[r²SCAN+D3(BJ)] BiSb₃P₄Te₄ (space group P1): lowest ω_opt(Γ) (< 0 if imaginary) = 22.73 1/cm